With vdW-DF-cx, we obtain for a (10-11) slab of Ag2Cu3 intermetallic (space group R-3m, #166) (7.0 Å thick film) (remark: doubtful) a density of states within about 0.2 eV of the Fermi level of 0.297 states/eV per atom.